## NbAgCo3Ni in R3m, no. 160, under biaxial strain of -0.75% in the (0001) plane
CHGNet 0.3.0 (machine-learned potential) results
lowest zone-center optical phonon frequency (negative if imaginary): -78.87 cm-1

## GaGeP in P3m1, +3% shear strain between [0001] and [11-20]
PET-OMat-S (machine-learned potential) results
lowest zone-center optical phonon frequency (negative if imaginary): 59.03 cm-1

## Zr6InGa2N3 in C2/m
DFT (PBEsol) results
lowest zone-center optical phonon frequency (negative if imaginary): 87.61 cm-1

## HfCuGa in P-6m2, no. 187
hybrid DFT (HSE06) results
lowest zone-center optical phonon frequency (negative if imaginary): 120.5 cm-1

## GeSbTe3 in P2_1/m, no. 11, under 2 GPa
r2SCAN+rVV10 results
lowest zone-center optical phonon frequency (negative if imaginary): 43.88 cm-1

## Pt4S2Se5Te in P3m1, no. 156, under biaxial strain of +0.5% in the (0001) plane
r2SCAN+D3(BJ) results
lowest zone-center optical phonon frequency (negative if imaginary): 21.34 cm-1

## Ba2SrRuO6 in I4/m, no. 87, -1.5% biaxial strain in (001), no Poisson relaxation
DFT (r2SCAN) results
remark: not the ground state
lowest zone-center optical phonon frequency (negative if imaginary): 70.22 cm-1

## MgTa3B8 in P6/mmm
hybrid DFT (HSE06) results
lowest zone-center optical phonon frequency (negative if imaginary): 88.77 cm-1